Calculated properties

Compound & Space group & System & Functional & Electron effective mass [mₑ] \\
\hline
SnSe & Cmcm & same cell size and shape as PbSe & rev-vdW-DF2 & 0.11 \\